formula & space group & functional & remark & result \\
\hline
Mg14NiFeO16 & P4/mmm & r2SCAN & - & ⟨μ$_{spin}$(Ni)⟩ including induced moments 1.93 μB; ⟨μ$_{spin}$(Fe)⟩ including induced moments 3.93 μB \\
tetragonal La$_{2}$Au$_{3}$ZnSi$_{4}$ & #115 & r2SCAN & - & volume-specific absorption cross-section σ$_{abs}$/V of a small sphere in H₂O (400–700 nm) 13 μm²/μm³; volume-specific absorption cross-section σ$_{abs}$/V of a small sphere in H₂O (700–1350 nm) 6.1 μm²/μm³ \\
CaBe2Ge2-type TbIr₂Si₂ & - & r2SCAN & metallic, and in good metals electrons carry most of the heat & ratio of bulk to shear moduli (K/G) 2.72; longitudinal acoustic velocity 4.92 km/s; sound velocity v$_{T}$ (shear mode) 2.45 km/s; average elastic wave velocity v$_{m}$ 2.74 km/s; Debye temperature 320 K; glass limit of κ$_{lat}$ 0.84 W/m-K \\
triclinic C$_{28}$H$_{29}$NO$_{5}$ & #1 & HSE06 & - & calculated electronic band gap 4.3 eV \\
Hf3Ga5 & Cmcm & r2SCAN & - & average QTAIM charge of Hf 1.37 e; average QTAIM charge of Ga -0.82 e \\
C20H20Cl4CuN14 & P-1 & r2SCAN+rVV10 & - & principal component of the electric field gradient at the copper site -7.61 ×10²¹ V/m²; Cu quadrupolar asymmetry parameter η$_{Q}$ 0.06; unsigned quadrupole coupling constant (QCC) of Cu 40.5 MHz; highest NQR transition frequency for Cu 20.3 MHz \\
monoclinic AgW$_{2}$O$_{2}$F$_{9}$ & #13 & r2SCAN+rVV10 & - & stiffness coefficient c$_{44}$ 11.0 GPa; stiffness coefficient c$_{55}$ 12.5 GPa; stiffness coefficient c$_{66}$ 9.8 GPa; stiffness coefficient c$_{15}$ 2.4 GPa; stiffness coefficient c$_{25}$ -1.9 GPa; stiffness coefficient c$_{35}$ 1.8 GPa \\
Na3B5O8S & P21/c & r2SCAN & - & Bader volume averaged over Na sites 9.2 Å3; Bader volume averaged over B sites 1.5 Å3; Bader volume averaged over O sites 15.3 Å3; Bader volume averaged over S sites 36.8 Å3 \\
tetragonal RhPtSn$_{4}$ & #123 & r2SCAN & - & mean imaginary dielectric constant ε₂ due to interband transitions at wavelengths of 800 to 2500 nm 23 \\
La5BiTe5 & C2/m & r2SCAN+rVV10 & - & Bader volume averaged over La sites 24.5 Å3; Bader volume averaged over Bi sites 45.7 Å3; Bader volume averaged over Te sites 47.5 Å3 \\
orthorhombic Mg$_{2}$Ir$_{2}$Sn & #71 & r2SCAN & - & L* value 74; redness (a*) 3; color parameter b* 5; C* value in CIELAB color space 6 \\
orthorhombic Sc$_{2}$Pd$_{3}$Si$_{2}$ & #55 & r2SCAN & - & density of electronic states at ε$_{F}$ 0.30 per eV per atom \\
rhombohedral CaCo$_{2}$Zn & #160 & r2SCAN & - & m(Ca) -0.09 μB; m(Zn) -0.05 μB \\
BaAuAlGe2 & I4mm & r2SCAN & - & average QTAIM charge of Ba 1.27 e; average QTAIM charge of Au -1.25 e; average QTAIM charge of Al 1.32 e; average QTAIM charge of Ge -0.67 e \\
monoclinic Bi$_{6}$VO$_{8}$(PO$_{4}$)$_{2}$ & #5 & r2SCAN+U & - & hole eff. mass (b direction) 4.5 m_0; hole eff. mass (c direction) 14 m_0 \\
monoclinic Ca$_{2}$Y$_{3}$Pt$_{2}$ & #12 & r2SCAN & - & Y–Pt nearest-neighbor distance 2.85 Å; Ca–Pt nearest-neighbor distance 3.07 Å \\
Rb3TeO4F & P-43m & r2SCAN & - & calculated electronic band gap 3.7 eV \\
monoclinic C$_{6}$H$_{14}$Cl$_{2}$CuN$_{6}$O$_{4}$ & #14 & r2SCAN+rVV10 & - & electron density-of-states effective mass 11 m_0; 300 K effective density of conduction-band states N$_{C}$ 9.6e+20 per cm³; energy separation to the next conduction band of the same spin 0.00 eV; energy of the opposite-spin conduction band minimum above the CBM 2.92 eV; m$_{h}$* 13 m_0; hole density-of-states effective mass 6.8 m_0 \\
hexagonal PbTaSe$_{2}$ & #187 & r2SCAN & - & density of electronic states at ε$_{F}$ 0.38 per eV per atom \\
tetragonal Ba$_{2}$Pt$_{4}$Ga$_{3}$Ge & #115 & r2SCAN & - & Im ε$_{inter}$ at ħω = 0.5 eV 70; Im ε$_{inter}$ at ħω = 0.75 eV 38; Im ε$_{inter}$ at ħω = 1 eV 39; Im ε$_{inter}$ at ħω = 1.25 eV 31; Im ε$_{inter}$ at ħω = 1.5 eV 21; Im ε$_{inter}$ at ħω = 2 eV 15 \\
monoclinic Ba$_{6}$Au$_{2}$I$_{3}$Br & #12 & r2SCAN+rVV10 & - & average QTAIM charge of Ba 1.24 e; average QTAIM charge of Au -1.93 e; average QTAIM charge of I -0.90 e; average QTAIM charge of Br -0.92 e \\
trigonal Ba$_{3}$HfZr$_{2}$O$_{9}$ & #164 & r2SCAN shifted to the HSE06 gap & - & direct absorption onset at α = 1 μm⁻¹ 5.10 eV; calculated absorption threshold measured from the band-gap energy 0.27 eV; direct absorption onset at α = 10 μm⁻¹ 5.68 eV; optical absorption coefficient for vertical transitions at a wavelength of 589 nm 0.00 per μm; theoretical maximum power conversion efficiency of a 0.5 μm thick solar cell from direct absorption 0.0 % \\
monoclinic FeN$_{2}$Se$_{2}$ & #12 & HSE06 & - & calculated electronic band gap 0.0 eV \\
hexagonal Ho$_{6}$RhBi$_{2}$ & #189 & r2SCAN+rVV10 & - & stiffness coefficient c$_{11}$ 106 GPa; stiffness coefficient c$_{12}$ 56.7 GPa; stiffness coefficient c$_{13}$ 45.7 GPa; stiffness coefficient c$_{33}$ 104 GPa; stiffness coefficient c$_{44}$ 46.4 GPa \\